Simulation summary

ordered AlP₀.₅As₀.₅, (110) surface slab, thickness ~8 Å, N replacing the outermost As atoms by HSE06 → calculated minimum direct energy gap 1.940 eV
MgSc₄PdCu₂ [R3̄m, #166], (112̄0) face, 4.7 Å slab by PBEsol → work function 3.57 eV
TlGeI₃ [Pnma, #62], (010) face, 8.6 Å slab by r2SCAN → calculated minimum direct energy gap 2.628 eV
HfPtAl [P6̄2m, #189] by r2SCAN+SOC → near-Fermi-level density of states (DOS, window half-width ≈ 0.2 eV) 0.368 states/eV per atom
Ir₂Co₂PtAl₅ [P1̄, #2], Ga-on-Al substitution (next to 6 Al, 3 Co, 4 Ir and 1 Pt), substituted fraction x = 1/15 by HSE06 → substitution energy E_sub 0.98 eV
CuSnSb [F4̄3m, #216], (110) face, 11.4 Å slab by r2SCAN → average nearest-neighbor distance 2.698 Å, distance between the top and bottom atomic planes of the slab 9.364 Å, minimum distance between any two atoms 2.593 Å
MnIr₈ [I4/mmm, #139], neutral N interstitial defect, supercell of 27 atoms by PBEsol → near-Fermi-level density of states (DOS, window half-width ≈ 0.4 eV) 0.868 states/eV per atom, spin polarization around the Fermi energy 10.18 %, net spin magnetisation per cell 3.353 μB, highest spin moment of any atom 2.195 μB
Y3Ag2In [P4/mmm], (110) surface, 7.6 Å film by HSE06 (remark: doubtful: it includes the strain energy of another functional's geometry) → γ_surf 1.06 J/m^2
TlPO3 [P21/c], (001) surface, 12.1 Å film by r2SCAN → conduction band minimum below the vacuum level 2.37 eV
rock-salt ScS [Fm-3m], Mn substituting for Sc, 1 in 16 by optB88-vdW (remark: doubtful: it includes the strain energy of another functional's geometry) → substitution energy E_sub 2.83 eV
Ta4Ru5Zn [P4/mmm], (110) surface, 8.9 Å film by vdW-DF3-opt1 (remark: doubtful: it includes the strain energy of another functional's geometry) → γ_surf 2.38 J/m^2
K₂ZrF₆ [C2/c, #15], (010) face, 11.4 Å slab by LDA → ionization energy 7.41 eV
Ti₂NAs [R3m, #160] by r2SCAN+D3(BJ) → near-Fermi-level density of states (DOS, window half-width ≈ 0.2 eV) 0.181 states/eV per atom, Fermi velocity averaged over the Fermi surface 3.914 10⁵ m/s
Nb₂Se [C2/m, #12] by HSE06 → calculated band gap 0.00 eV
AgSnAsTe₃ [P2₁/m, #11], Si-on-As substitution, 12.5% Si-doped by r2SCAN+rVV10 → calculated energy gap between occupied and unoccupied states 0.000 eV
In₂Si₂O₇ [C2/m, #12], Ag-on-In substitution, substituted fraction x = 1/6 by HSE06 → substitution energy E_sub 6.22 eV